Relaxed structures from a DFT study of an ordered monolayer of the amine C4H11N (R-NH2 → RNH2*, R = butyl) on bare β-Ga2O3(010)

They can include metastable forms, forms that only their symmetry keeps from distorting, and reference structures, such as a clean host or a free molecule. Many lattices were held, and may come from another functional. Learned potentials proposed many of the starting structures, and made any amorphous part.

A slab (12 C, 24 Ga, 33 H, 3 N and 36 O atoms), relaxed in rev-vdW-DF2 with the first 20 atoms held:
108
Lattice="2.8843 11.8541 0 -5.7975 0 0 0 0 36" pbc="T T F"
O -4.342 0.069 1.014
O -4.298 3.641 1.036
O -1.664 3.983 1
O -1.263 7.878 1
O 1.372 8.219 1.035
O 1.416 11.791 1.014
Ga -4.383 1.8 1.404
Ga -0.049 4.481 1.366
Ga -2.877 7.38 1.366
Ga 1.456 10.06 1.404
Ga -1.458 0.983 2.488
Ga -2.792 4.064 2.47
Ga -0.135 7.796 2.471
Ga -1.469 10.877 2.488
O 0.099 5.854 2.574
O -3.025 6.006 2.574
O 0.068 2.008 2.723
O -2.979 2.07 2.684
O 0.053 9.79 2.684
O -2.995 9.852 2.723
O -1.49 0.005 4.119
O -1.658 4.099 4.105
O -1.316 7.783 4.114
O -1.409 11.845 4.116
O -4.292 3.892 4.199
Ga -0.04 4.963 4.242
Ga -2.953 6.94 4.218
O 1.273 7.967 4.156
Ga 1.526 9.942 4.214
Ga -4.474 1.909 4.314
O -3.021 2.06 5.639
Ga -2.844 4.005 5.648
Ga -1.507 1.023 5.672
Ga -0.205 7.84 5.697
O 0.1 9.795 5.712
O -3.031 9.891 5.681
Ga -1.463 10.907 5.68
O -0.018 5.943 5.812
O -2.995 5.955 5.769
O 0.186 1.72 5.881
O -1.597 3.922 7.146
Ga 1.561 9.956 7.149
O -1.489 8.122 7.244
O 1.216 11.818 7.214
O -4.361 3.778 7.272
O 1.228 7.981 7.288
Ga -0.036 4.918 7.397
Ga -2.928 6.911 7.368
O -1.477 11.506 7.441
Ga -4.741 1.759 7.636
Ga -1.648 9.822 8.327
Ga -2.849 3.979 8.566
Ga -1.762 0.947 8.796
O -3.226 2.066 8.799
O -3.185 5.823 8.794
O -3.385 9.811 8.828
O -0.282 5.927 8.911
O -0.199 1.836 9.008
Ga 0.284 7.649 8.968
O -0.452 9.256 9.56
H -1.113 4.882 10.003
H 1.864 10.934 10.033
H -0.963 3.209 10.084
H 0.281 10.744 10.145
N -1.637 3.995 10.218
H -3.578 6.791 10.203
H -3.566 8.484 10.164
N 1.01 11.486 10.295
N 1.677 7.654 10.448
C -2.295 4.024 11.533
H -3.168 4.698 11.463
C -1.86 0.104 11.696
H -3.868 0.929 11.724
H -1.34 1.076 11.742
H -2.695 3.017 11.747
C 1.166 7.747 11.824
H 0.478 3.655 11.915
H -1.89 8.54 11.885
H 0.65 8.718 11.919
H 0.395 6.968 11.954
H -0.877 11.069 12.155
C -3.262 0.194 12.289
H 1.624 11.257 12.306
H -1.076 5.541 12.454
C -1.375 4.495 12.658
C -0.124 3.641 12.842
C -2.44 8.632 12.84
H -2.882 9.647 12.84
H -3.128 6.585 12.851
C -3.564 7.598 12.906
H -0.43 2.591 12.989
H -1.949 4.518 13.604
C -3.215 0.546 13.78
H -2.813 1.569 13.903
H 1.042 5.146 13.909
H 1.732 7.664 13.891
H -5.325 1.066 13.991
C 0.724 4.097 14.029
H -1.027 7.488 14.048
C -1.473 8.496 14.017
H -0.647 9.224 13.959
H -4.167 3.483 14.143
H 0.395 11.733 14.284
C -4.57 0.432 14.478
H -2.056 11.249 14.45
H 0.154 4.03 14.971
H -1.991 8.654 14.978
H -4.506 0.736 15.534

A slab (12 C, 24 Ga, 33 H, 3 N and 36 O atoms), relaxed in rev-vdW-DF2 with the first 20 atoms held:
108
Lattice="2.8843 11.8541 0 -5.7975 0 0 0 0 36" pbc="T T F"
O -4.342 0.069 1.014
O -4.298 3.641 1.036
O -1.664 3.983 1
O -1.263 7.878 1
O 1.372 8.219 1.035
O 1.416 11.791 1.014
Ga -4.383 1.8 1.404
Ga -0.049 4.481 1.366
Ga -2.877 7.38 1.366
Ga 1.456 10.06 1.404
Ga -1.458 0.983 2.488
Ga -2.792 4.064 2.47
Ga -0.135 7.796 2.471
Ga -1.469 10.877 2.488
O 0.099 5.854 2.574
O -3.025 6.006 2.574
O 0.068 2.008 2.723
O -2.979 2.07 2.684
O 0.053 9.79 2.684
O -2.995 9.852 2.723
O -1.49 0.004 4.119
O -1.659 4.098 4.106
O -1.316 7.784 4.115
O -1.409 11.846 4.115
O -4.292 3.892 4.199
Ga -0.041 4.962 4.241
Ga -2.952 6.939 4.219
O 1.273 7.967 4.158
Ga 1.527 9.942 4.214
Ga -4.474 1.91 4.314
O -3.022 2.06 5.639
Ga -1.507 1.024 5.671
Ga -2.845 4.005 5.65
Ga -0.202 7.84 5.696
O 0.099 9.795 5.714
O -3.031 9.892 5.682
Ga -1.463 10.909 5.678
O -0.017 5.943 5.811
O -2.996 5.956 5.771
O 0.184 1.724 5.879
O -1.597 3.922 7.147
Ga 1.559 9.958 7.149
O -1.485 8.122 7.25
O 1.216 11.82 7.214
O -4.359 3.779 7.271
O 1.23 7.982 7.285
Ga -0.035 4.918 7.396
Ga -2.926 6.911 7.37
O -1.477 11.513 7.438
Ga -4.739 1.762 7.634
Ga -1.649 9.831 8.325
Ga -2.846 3.979 8.569
Ga -1.758 0.952 8.795
O -3.224 2.068 8.801
O -3.187 5.822 8.796
O -3.385 9.813 8.828
O -0.286 5.929 8.909
O -0.196 1.841 9.006
Ga 0.274 7.653 8.959
O -0.448 9.266 9.552
H -1.114 4.887 10.002
H 1.868 10.943 10.038
H -0.962 3.214 10.097
H -3.573 8.485 10.149
H 0.285 10.752 10.145
N -1.637 4 10.222
H -3.592 6.791 10.202
N 1.014 11.494 10.295
N 1.667 7.658 10.441
C -2.301 4.039 11.534
H -3.175 4.712 11.454
C -1.863 0.122 11.692
H -3.869 0.951 11.693
H -1.339 1.092 11.733
H -2.699 3.034 11.755
C 1.155 7.767 11.814
H 0.478 3.692 11.943
H -1.89 8.531 11.863
H 0.643 8.74 11.897
H 0.382 6.991 11.953
H -0.884 11.099 12.154
C -3.268 0.225 12.275
H 1.613 11.276 12.312
H -1.095 5.569 12.452
C -1.39 4.523 12.662
C -2.441 8.648 12.815
H -2.871 9.668 12.792
C -0.135 3.677 12.862
H -3.151 6.609 12.865
C -3.576 7.627 12.9
H -0.436 2.624 13.01
H -1.972 4.55 13.603
C -3.231 0.601 13.759
H -2.848 1.634 13.866
H 1.01 5.192 13.937
H 1.721 7.717 13.883
H -0.649 9.249 13.929
H -5.355 1.069 13.95
H -1.035 7.516 14.043
C -1.477 8.525 13.996
C 0.695 4.143 14.058
H -4.195 3.534 14.188
H 0.391 11.811 14.276
C -4.584 0.472 14.458
H -2.041 11.279 14.461
H 0.113 4.078 14.992
H -1.997 8.7 14.953
H -4.532 0.81 15.504

A slab (12 C, 24 Ga, 33 H, 3 N and 36 O atoms), relaxed in rev-vdW-DF2 with the first 20 atoms held:
108
Lattice="2.8843 11.8541 0 -5.7975 0 0 0 0 36" pbc="T T F"
O -4.342 0.069 1.014
O -4.298 3.641 1.036
O -1.664 3.983 1
O -1.263 7.878 1
O 1.372 8.219 1.035
O 1.416 11.791 1.014
Ga -4.383 1.8 1.404
Ga -0.049 4.481 1.366
Ga -2.877 7.38 1.366
Ga 1.456 10.06 1.404
Ga -1.458 0.983 2.488
Ga -2.792 4.064 2.47
Ga -0.135 7.796 2.471
Ga -1.469 10.877 2.488
O 0.099 5.854 2.574
O -3.025 6.006 2.574
O 0.068 2.008 2.723
O -2.979 2.07 2.684
O 0.053 9.79 2.684
O -2.995 9.852 2.723
O -1.485 0.006 4.117
O -1.661 4.1 4.105
O -1.323 7.782 4.118
O -1.408 11.84 4.122
O -4.292 3.893 4.2
Ga -0.041 4.96 4.237
Ga -2.958 6.935 4.224
O 1.27 7.964 4.152
Ga 1.528 9.942 4.213
Ga -4.469 1.907 4.312
O -3.019 2.064 5.635
Ga -1.495 1.042 5.658
Ga -2.841 4.006 5.655
Ga -0.208 7.841 5.695
O 0.094 9.784 5.707
O -3.034 9.879 5.684
Ga -1.467 10.894 5.686
O -0.009 5.949 5.801
O -2.989 5.956 5.783
O 0.198 1.727 5.883
O -1.56 3.91 7.128
Ga 1.538 9.96 7.141
O 1.198 11.822 7.173
O -4.334 3.773 7.284
O 1.233 7.981 7.287
O -1.495 8.128 7.296
Ga -0.006 4.918 7.378
Ga -2.931 6.898 7.392
O -1.476 11.5 7.444
Ga -4.681 1.74 7.622
Ga -1.749 9.857 8.388
Ga -2.782 3.958 8.572
Ga -1.692 0.867 8.789
O -3.145 2.055 8.757
O -3.133 5.793 8.822
O -0.251 5.931 8.883
Ga 0.206 7.686 8.922
O 2.302 9.926 8.859
O -0.111 1.71 9.044
O -0.521 9.27 9.586
H -0.77 3.179 9.897
H -1.005 4.855 9.985
H -3.62 6.811 10.11
H 0.231 10.697 10.088
N -1.462 3.925 10.156
H -3.678 8.517 10.237
N 1.597 7.639 10.405
N 0.469 11.695 10.359
H -3.307 0.331 10.527
H 2.158 11.047 11.402
C -1.987 3.747 11.517
H -2.994 4.19 11.568
H 0.78 4.458 11.627
C 1.3 11.717 11.585
H -1.17 0.874 11.707
H -5.285 2.04 11.739
H -2.116 2.667 11.692
H 0.273 6.725 11.736
C 1.012 7.543 11.751
H 0.447 8.471 11.931
H -2.035 8.31 12.044
C 0.365 4.058 12.57
C -1.13 4.381 12.617
H -1.252 5.478 12.554
C -5.09 2.572 12.685
H -3.32 6.304 12.742
H 0.285 10.243 12.803
C 0.537 11.317 12.846
H -3.314 0.002 12.88
H -4.024 2.432 12.924
C -3.773 7.304 12.868
C -2.663 8.351 12.953
H -3.112 9.361 12.965
H 0.858 4.617 13.385
H 0.129 2.092 13.49
H -1.549 4.082 13.597
H 1.472 7.273 13.828
H 2.383 11.309 13.987
C 1.331 11.625 14.121
H -1.344 7.16 14.223
C -1.799 8.165 14.2
H -0.983 8.902 14.245
H -1.522 0.866 14.264
H -2.401 8.276 15.117
H 0.82 9.863 15.301
C 0.759 10.962 15.372
H -0.302 11.227 15.516
H 1.307 11.268 16.276

A slab (8 C, 24 Ga, 22 H, 2 N and 36 O atoms), relaxed in rev-vdW-DF2 with the first 20 atoms held:
92
Lattice="2.8843 11.8541 0 -5.7975 0 0 0 0 36" pbc="T T F"
O -4.342 0.069 1.014
O -4.298 3.641 1.036
O -1.664 3.983 1
O -1.263 7.878 1
O 1.372 8.219 1.035
O 1.416 11.791 1.014
Ga -4.383 1.8 1.404
Ga -0.049 4.481 1.366
Ga -2.877 7.38 1.366
Ga 1.456 10.06 1.404
Ga -1.458 0.983 2.488
Ga -2.792 4.064 2.47
Ga -0.135 7.796 2.471
Ga -1.469 10.877 2.488
O 0.099 5.854 2.574
O -3.025 6.006 2.574
O 0.068 2.008 2.723
O -2.979 2.07 2.684
O 0.053 9.79 2.684
O -2.995 9.852 2.723
O -1.515 0.019 4.125
O -4.202 3.891 4.144
O -1.599 4.071 4.101
O -1.257 7.759 4.113
O -1.444 11.846 4.127
Ga -4.461 1.903 4.216
Ga 0.028 4.935 4.219
Ga -2.883 6.915 4.236
O 1.365 7.972 4.201
Ga 1.538 9.954 4.317
Ga -2.753 4.023 5.626
O 0.087 9.798 5.643
Ga -1.46 0.951 5.698
O 0.102 1.978 5.691
O -3.018 2.06 5.703
Ga -0.079 7.853 5.674
Ga -1.434 10.824 5.683
O -2.897 5.925 5.803
O 0.078 5.899 5.775
O -3.128 10.13 5.892
O -4.14 0.031 7.22
Ga -4.475 1.894 7.151
O -4.124 3.877 7.21
O -1.337 7.941 7.168
O -1.448 3.777 7.281
O 1.396 8.072 7.275
Ga 0.071 4.946 7.386
Ga -2.906 6.975 7.382
O -1.449 0.335 7.461
Ga 1.777 10.076 7.649
Ga -1.225 1.945 8.432
Ga -2.855 4.218 8.641
Ga -0.111 7.83 8.624
O 0.509 2.093 8.825
O 0.193 5.991 8.828
O 0.26 9.768 8.812
Ga -1.192 10.91 8.816
O -2.787 5.975 8.932
O -2.761 10.029 9.016
O -2.524 2.636 9.516
H -3.252 1.156 10.124
H -1.866 6.982 10.117
H -4.81 0.893 10.188
H -1.968 8.642 10.151
N -3.92 0.373 10.323
N -1.311 7.847 10.296
H -1.099 5.177 10.943
H 0.983 6.569 11.075
H -4.723 4.011 11.239
H 0.974 10.656 11.3
C -0.675 7.847 11.633
H -0.07 8.763 11.713
C -0.865 11.724 11.706
H -1.503 10.833 11.832
H -1.681 0.449 11.916
C -0.555 5.298 11.894
C 0.211 6.623 11.865
C 0.586 11.39 12.032
H -0.218 3.152 12.105
C 0.363 4.09 12.078
H -4.121 0.637 12.41
H -1.459 7.893 12.414
H -1.312 5.328 12.702
H 0.738 6.768 12.828
H 0.943 4.161 13.014
H -3.337 9.605 13.112
C 0.713 10.858 13.463
H 0.004 10.023 13.603
C 2.123 10.387 13.813
H -2.954 11.218 13.762
H 0.397 11.644 14.173
H 2.167 9.969 14.83

A slab (8 C, 24 Ga, 22 H, 2 N and 36 O atoms), relaxed in rev-vdW-DF2 with the first 20 atoms held:
92
Lattice="2.8843 11.8541 0 -5.7975 0 0 0 0 36" pbc="T T F"
O -4.342 0.069 1.014
O -4.298 3.641 1.036
O -1.664 3.983 1
O -1.263 7.878 1
O 1.372 8.219 1.035
O 1.416 11.791 1.014
Ga -4.383 1.8 1.404
Ga -0.049 4.481 1.366
Ga -2.877 7.38 1.366
Ga 1.456 10.06 1.404
Ga -1.458 0.983 2.488
Ga -2.792 4.064 2.47
Ga -0.135 7.796 2.471
Ga -1.469 10.877 2.488
O 0.099 5.854 2.574
O -3.025 6.006 2.574
O 0.068 2.008 2.723
O -2.979 2.07 2.684
O 0.053 9.79 2.684
O -2.995 9.852 2.723
O -1.516 0.02 4.125
O -4.201 3.891 4.144
O -1.595 4.073 4.1
O -1.259 7.76 4.113
O -1.447 11.843 4.129
Ga -4.461 1.901 4.215
Ga 0.031 4.939 4.223
Ga -2.887 6.921 4.23
O 1.36 7.974 4.199
Ga 1.532 9.954 4.317
Ga -2.749 4.025 5.623
O 0.078 9.799 5.643
Ga -1.458 0.953 5.698
O 0.106 1.975 5.692
O -3.014 2.063 5.702
Ga -0.09 7.857 5.68
Ga -1.448 10.816 5.684
O -2.904 5.927 5.793
O 0.079 5.906 5.778
O -3.141 10.123 5.896
Ga -4.458 1.891 7.146
O -4.141 0.024 7.214
O -4.121 3.88 7.211
O -1.364 7.945 7.167
O -1.429 3.784 7.275
O 1.364 8.076 7.283
Ga 0.082 4.96 7.394
Ga -2.935 6.984 7.359
O -1.459 0.332 7.459
Ga 1.729 10.083 7.65
Ga -1.18 1.921 8.448
Ga -2.826 4.215 8.621
Ga -0.159 7.838 8.641
O -5.239 2.029 8.835
O 0.139 5.996 8.848
O 0.195 9.765 8.808
Ga -1.26 10.934 8.826
O -2.849 5.975 8.906
O -2.833 10.083 9.045
O -2.508 2.628 9.485
H -2.069 7.045 9.933
H -3.384 1.218 10.034
N -1.366 7.723 10.325
N -3.612 0.255 10.389
H -1.86 8.606 10.507
H 0.147 11.704 10.752
H 0.751 3.168 10.951
H -5.483 0.883 11.051
H 1.225 7.751 11.051
H -0.571 6.038 11.239
H 2.046 10.048 11.396
C -4.612 0.371 11.488
C -0.76 7.085 11.52
H -0.364 9.705 11.74
H -2.043 11.212 11.764
H -2.779 2.592 11.865
H -4.39 4.511 11.904
C 0.541 7.76 11.924
C -4.747 3.47 11.968
H -1.483 7.099 12.358
C 0.346 9.194 12.413
C 1.654 9.976 12.426
C -3.657 2.556 12.533
H 0.148 3.464 12.606
C -4.102 1.101 12.731
H 1.038 7.159 12.707
H 1.527 10.997 12.824
H -3.385 9.474 13.053
H -3.271 0.518 13.172
H -0.125 9.186 13.414
H -4.923 1.067 13.473
H -3.319 2.94 13.512

A slab (8 C, 24 Ga, 22 H, 2 N and 36 O atoms), relaxed in rev-vdW-DF2 with the first 20 atoms held:
92
Lattice="2.8843 11.8541 0 -5.7975 0 0 0 0 36" pbc="T T F"
O -4.342 0.069 1.014
O -4.298 3.641 1.036
O -1.664 3.983 1
O -1.263 7.878 1
O 1.372 8.219 1.035
O 1.416 11.791 1.014
Ga -4.383 1.8 1.404
Ga -0.049 4.481 1.366
Ga -2.877 7.38 1.366
Ga 1.456 10.06 1.404
Ga -1.458 0.983 2.488
Ga -2.792 4.064 2.47
Ga -0.135 7.796 2.471
Ga -1.469 10.877 2.488
O 0.099 5.854 2.574
O -3.025 6.006 2.574
O 0.068 2.008 2.723
O -2.979 2.07 2.684
O 0.053 9.79 2.684
O -2.995 9.852 2.723
O -1.483 0.011 4.123
O -1.671 4.102 4.113
O -1.331 7.789 4.103
O 1.275 7.967 4.143
O -1.412 11.838 4.128
O -4.29 3.889 4.198
Ga -0.043 4.944 4.231
Ga -2.956 6.922 4.227
Ga 1.537 9.953 4.218
Ga -4.463 1.904 4.314
O -3.015 2.06 5.642
Ga -0.176 7.838 5.628
Ga -1.491 1.038 5.672
Ga -2.848 4.008 5.675
O 0.096 9.793 5.707
O -3.026 9.879 5.692
Ga -1.461 10.897 5.699
O -0.023 5.94 5.792
O -3 5.962 5.789
O 0.198 1.741 5.885
O -1.579 3.919 7.159
O 1.212 7.983 7.224
Ga 1.559 9.961 7.161
O 1.214 11.826 7.203
O -4.312 3.795 7.266
O -1.486 8.08 7.292
Ga -0.012 4.887 7.361
Ga -2.994 6.897 7.416
O -1.47 11.531 7.455
Ga -4.68 1.777 7.626
Ga -1.703 9.945 8.471
Ga -2.801 4.021 8.622
Ga -0.079 7.652 8.638
Ga -1.707 0.954 8.784
O -3.162 2.096 8.779
O -3.089 5.857 8.872
O -0.113 5.89 8.907
O 2.351 9.84 8.852
O -0.123 1.788 9.017
O -0.363 9.245 9.501
H -0.979 4.848 9.975
H -0.897 3.185 10.143
H 0.816 10.648 10.059
N -1.537 4.001 10.243
N 0.805 11.642 10.387
H -1.291 11.639 10.496
H 1.626 11.746 10.997
C -3.329 0.033 11.156
H -2.789 9.854 11.34
H -3.423 1.113 11.353
H 0.382 5.543 11.498
C -2.098 4.165 11.597
H -2.766 5.043 11.563
H -2.723 3.285 11.832
H -0.094 10.059 12.235
H -0.844 6.491 12.342
C -2.672 9.771 12.433
C -0.481 11.071 12.447
C -0.171 5.618 12.451
H -2.143 8.822 12.622
H -0.366 3.47 12.698
C -1.023 4.363 12.666
H -5.326 0.038 12.906
H 2.12 9.685 12.874
C -1.891 10.939 13.042
H 0.207 11.535 13.178
H 1.427 6.761 13.407
C 0.815 5.864 13.593
H -1.519 4.42 13.654
H -4.295 5.01 13.712
H -1.816 10.794 14.133
H 0.292 6.004 14.553

A slab (8 C, 24 Ga, 22 H, 2 N and 36 O atoms), relaxed in rev-vdW-DF2 with the first 20 atoms held:
92
Lattice="2.8843 11.8541 0 -5.7975 0 0 0 0 36" pbc="T T F"
O -4.342 0.069 1.014
O -4.298 3.641 1.036
O -1.664 3.983 1
O -1.263 7.878 1
O 1.372 8.219 1.035
O 1.416 11.791 1.014
Ga -4.383 1.8 1.404
Ga -0.049 4.481 1.366
Ga -2.877 7.38 1.366
Ga 1.456 10.06 1.404
Ga -1.458 0.983 2.488
Ga -2.792 4.064 2.47
Ga -0.135 7.796 2.471
Ga -1.469 10.877 2.488
O 0.099 5.854 2.574
O -3.025 6.006 2.574
O 0.068 2.008 2.723
O -2.979 2.07 2.684
O 0.053 9.79 2.684
O -2.995 9.852 2.723
O -1.492 0.006 4.139
O -1.628 4.071 4.083
O -1.294 7.802 4.124
O -1.418 11.852 4.094
O -4.252 3.893 4.154
Ga -0.016 4.948 4.228
Ga -2.922 6.943 4.227
O 1.307 7.979 4.167
Ga -4.489 1.91 4.289
Ga 1.558 9.951 4.279
Ga -2.821 4.002 5.594
Ga -1.471 10.88 5.623
Ga -1.492 1.003 5.71
O -3.053 2.022 5.695
Ga -0.116 7.837 5.667
O 0.102 9.797 5.749
O 0.148 1.831 5.809
O 0.029 5.938 5.779
O -2.925 5.953 5.775
O -3.056 9.921 5.805
O -4.283 3.832 7.144
O -1.565 3.908 7.084
O 1.38 7.946 7.237
O -1.578 0.03 7.312
O -1.364 8.059 7.328
O -1.422 11.665 7.313
Ga -0.017 4.883 7.358
Ga -2.835 6.881 7.401
Ga 1.487 9.975 7.393
Ga -4.546 1.803 7.465
Ga -1.54 10.009 8.232
Ga -2.864 4.051 8.44
Ga 0.209 7.638 8.738
Ga -1.485 1.176 8.8
O -3.017 2.232 8.835
O 0.09 2.007 8.897
O -3.025 5.805 8.899
O -0.189 5.871 8.858
O 0.071 9.593 8.916
O -3.156 9.846 8.951
H 1.866 10.985 10.041
H 2.056 8.489 10.147
H -3.86 6.816 10.335
H 0.293 11.334 10.341
N 1.415 7.71 10.402
N 1.226 11.762 10.355
H -3.884 1.346 10.995
H -0.975 6.729 11.098
H -1.664 2.521 11.279
H -3.841 3.784 11.48
H 0.224 8.918 11.62
C -1.305 0.44 11.695
H -0.216 0.589 11.7
C 0.725 7.935 11.686
C -3.536 1.692 11.984
C -2.008 1.758 12.005
C -0.304 6.845 11.97
H 0.211 5.871 12.064
H 0.532 3.018 12.192
C -4.168 3.059 12.244
H 1.456 7.994 12.515
H 1.338 11.533 12.462
H -2.827 5.892 12.622
H -3.878 0.962 12.744
H -1.664 2.102 12.998
H -1.653 8.093 13.106
H -3.882 3.456 13.233
C -1.132 7.123 13.222
C -2.152 6.016 13.485
H -1.649 5.048 13.641
H -0.467 7.235 14.098
H -2.768 6.224 14.373

A slab (4 C, 24 Ga, 11 H, 1 N and 36 O atoms), relaxed in rev-vdW-DF2 with the first 20 atoms held:
76
Lattice="2.8843 11.8541 0 -5.7975 0 0 0 0 36" pbc="T T F"
O -4.342 0.069 1.014
O -4.298 3.641 1.036
O -1.664 3.983 1
O -1.263 7.878 1
O 1.372 8.219 1.035
O 1.416 11.791 1.014
Ga -4.383 1.8 1.404
Ga -0.049 4.481 1.366
Ga -2.877 7.38 1.366
Ga 1.456 10.06 1.404
Ga -1.458 0.983 2.488
Ga -2.792 4.064 2.47
Ga -0.135 7.796 2.471
Ga -1.469 10.877 2.488
O 0.099 5.854 2.574
O -3.025 6.006 2.574
O 0.068 2.008 2.723
O -2.979 2.07 2.684
O 0.053 9.79 2.684
O -2.995 9.852 2.723
O -1.517 0.027 4.124
O -1.608 4.066 4.112
O -1.281 7.771 4.094
O -1.437 11.848 4.129
Ga -4.469 1.906 4.23
O -4.209 3.888 4.153
Ga 0.02 4.926 4.229
Ga -2.9 6.908 4.235
O 1.346 7.969 4.169
Ga 1.549 9.962 4.299
Ga -2.764 4.026 5.649
Ga -0.088 7.847 5.612
Ga -1.473 0.974 5.689
O 0.103 1.966 5.712
O -3.033 2.069 5.734
O 0.113 9.81 5.666
Ga -1.43 10.828 5.686
O -2.91 5.921 5.796
O 0.069 5.899 5.788
O -3.107 10.094 5.844
O -1.354 7.95 7.105
O -4.16 0.001 7.242
Ga -4.489 1.882 7.203
O 1.406 8.049 7.187
O -1.455 3.801 7.301
O -4.172 3.88 7.252
O -1.487 0.278 7.423
Ga 0.05 4.972 7.43
Ga -2.885 6.955 7.394
Ga 1.68 10.079 7.543
Ga -1.25 1.84 8.483
Ga -0.037 7.822 8.458
Ga -2.844 4.21 8.658
O 0.131 9.666 8.789
Ga -1.346 10.825 8.813
O 0.477 1.975 8.87
O -2.89 5.971 8.929
O 0.024 6.061 8.896
O -2.932 10.011 8.957
O -2.636 2.542 9.424
H -3.522 1.084 10.066
N -3.778 0.123 10.398
H 1 11.086 10.634
H -4.653 0.255 10.922
H 1.96 9.037 10.953
C 0.163 11.396 11.281
H 0.854 7.702 11.378
H -0.932 9.533 11.377
C 1.514 8.483 11.796
H -2.367 0.325 11.974
C -0.374 10.199 12.062
H -3.469 7.959 12.322
C 0.735 9.392 12.752
H -1.105 10.56 12.809
H 1.427 10.09 13.262
H 0.282 8.781 13.551

A slab (4 C, 24 Ga, 11 H, 1 N and 36 O atoms), relaxed in rev-vdW-DF2 with the first 20 atoms held:
76
Lattice="2.8843 11.8541 0 -5.7975 0 0 0 0 36" pbc="T T F"
O -4.342 0.069 1.014
O -4.298 3.641 1.036
O -1.664 3.983 1
O -1.263 7.878 1
O 1.372 8.219 1.035
O 1.416 11.791 1.014
Ga -4.383 1.8 1.404
Ga -0.049 4.481 1.366
Ga -2.877 7.38 1.366
Ga 1.456 10.06 1.404
Ga -1.458 0.983 2.488
Ga -2.792 4.064 2.47
Ga -0.135 7.796 2.471
Ga -1.469 10.877 2.488
O 0.099 5.854 2.574
O -3.025 6.006 2.574
O 0.068 2.008 2.723
O -2.979 2.07 2.684
O 0.053 9.79 2.684
O -2.995 9.852 2.723
O -1.519 0.027 4.124
O -1.608 4.063 4.109
O -1.285 7.774 4.091
O -1.437 11.847 4.131
Ga -4.473 1.904 4.233
O -4.21 3.884 4.155
Ga 0.019 4.925 4.229
Ga -2.903 6.909 4.234
O 1.343 7.972 4.166
Ga 1.548 9.963 4.298
Ga -2.76 4.021 5.648
Ga -0.093 7.849 5.607
Ga -1.479 0.968 5.695
O 0.097 1.959 5.716
O -3.039 2.063 5.738
O 0.111 9.814 5.67
Ga -1.433 10.833 5.693
O -2.917 5.919 5.791
O 0.063 5.901 5.784
O -3.11 10.095 5.844
O -1.362 7.951 7.098
Ga -4.502 1.885 7.211
O 1.398 8.046 7.178
O -1.469 3.811 7.285
O -4.186 3.877 7.251
O -1.287 11.853 7.258
O -1.495 0.262 7.428
Ga 0.04 4.969 7.423
Ga -2.892 6.954 7.386
Ga 1.674 10.067 7.54
Ga -0.047 7.812 8.45
Ga -1.275 1.814 8.506
Ga -2.85 4.215 8.647
O 0.126 9.652 8.797
Ga -1.356 10.803 8.819
O 0.453 1.978 8.874
O -2.895 5.975 8.924
O 0.019 6.055 8.893
O -2.94 9.987 8.958
O -2.667 2.544 9.407
H -3.755 1.099 10.066
H 1.129 11.443 10.337
N -3.795 0.112 10.406
H -4.591 0.069 11.054
C 0.357 11.603 11.11
H -0.331 9.573 11.324
H 2.155 9.59 11.355
H -2.221 0.595 11.748
C 0.219 10.321 11.923
C 1.587 9.74 12.291
H 0.948 7.665 12.452
H -0.383 10.51 12.833
H 2.148 10.478 12.898
C 1.483 8.419 13.052
H -3.319 8.011 13.281
H 0.94 8.542 14.003

A slab (4 C, 24 Ga, 11 H, 1 N and 36 O atoms), relaxed in rev-vdW-DF2 with the first 20 atoms held:
76
Lattice="2.8843 11.8541 0 -5.7975 0 0 0 0 36" pbc="T T F"
O -4.342 0.069 1.014
O -4.298 3.641 1.036
O -1.664 3.983 1
O -1.263 7.878 1
O 1.372 8.219 1.035
O 1.416 11.791 1.014
Ga -4.383 1.8 1.404
Ga -0.049 4.481 1.366
Ga -2.877 7.38 1.366
Ga 1.456 10.06 1.404
Ga -1.458 0.983 2.488
Ga -2.792 4.064 2.47
Ga -0.135 7.796 2.471
Ga -1.469 10.877 2.488
O 0.099 5.854 2.574
O -3.025 6.006 2.574
O 0.068 2.008 2.723
O -2.979 2.07 2.684
O 0.053 9.79 2.684
O -2.995 9.852 2.723
O -1.496 0.016 4.145
O -1.626 4.069 4.085
O -1.317 7.807 4.098
O -1.418 11.843 4.112
O -4.25 3.885 4.159
Ga -0.01 4.94 4.23
Ga -2.939 6.937 4.222
O 1.296 7.984 4.152
Ga -4.486 1.902 4.292
Ga 1.557 9.963 4.268
Ga -2.809 4.006 5.602
Ga -0.142 7.842 5.614
Ga -1.494 1 5.726
O -3.049 2.032 5.708
O 0.11 9.799 5.747
Ga -1.455 10.872 5.654
O 0.15 1.823 5.816
O -2.959 5.945 5.763
O 0.021 5.941 5.778
O -3.047 9.933 5.782
O -1.546 3.929 7.1
O -4.282 3.849 7.166
O -1.4 8.01 7.235
O 1.354 7.968 7.208
O -1.588 0.007 7.327
O -1.397 11.697 7.341
Ga -0.009 4.912 7.38
Ga -2.899 6.871 7.399
Ga 1.556 9.956 7.359
Ga -4.557 1.845 7.467
Ga -1.512 10.181 8.417
Ga -2.851 4.07 8.463
Ga -0.005 7.654 8.543
Ga -1.517 1.154 8.821
O -3.023 2.239 8.822
O 0.068 1.985 8.89
O -2.925 5.825 8.898
O -0.011 5.911 8.918
O -3.168 9.86 8.933
O 0.045 9.477 9.011
H 1.893 10.979 10.096
N -1.414 0.006 10.495
H -4.073 0.903 10.582
H -0.653 0.499 10.979
H -4.637 3.246 11.037
H -0.064 10.58 11.112
H -2.252 2.459 11.42
C 0.37 11.529 11.457
C -3.585 0.754 11.564
C -4.195 3.165 12.044
C -3.085 2.112 12.06
H -4.357 0.376 12.264
H -3.822 4.156 12.34
H 0.827 11.341 12.445
H -5.007 2.891 12.74
H -2.668 2.005 13.08
